First-principles data

Sr2MnO3 [Immm], -1% uniaxial strain along [010] / rigid-ion Morse (force field) (remark: doubtful: it relaxed to a cell whose proportions differ from the given one's by over 8%) / softest optical mode frequency at q = 0 (negative if unstable): -82.90 cm^-1
Cs2KRbSe2 [P-4m2] / DFT-PBEsol / softest optical mode frequency at q = 0 (negative if unstable): 39.25 cm^-1 / ε∞ (isotropic average): 3.538 / orientationally averaged refractive index in the long-wavelength limit: 1.881 / signed birefringence (nε − nω): 0.000
ordered Pd4Te0.5S0.5 [P-4, No. 81], -1.6% biaxial strain in the (001) plane / DFT-r2SCAN / softest optical mode frequency at q = 0 (negative if unstable): 61.30 cm^-1
GaMnRu2 [Fm-3m, No. 225], on the lattice of Co2MnGa / DFT-r2SCAN / softest optical mode frequency at q = 0 (negative if unstable): 296.6 cm^-1